Computed values

According to r²SCAN, Mg2Al3InSe8 [R-3m] has a volume per atom of 23.2 Å^3/atom.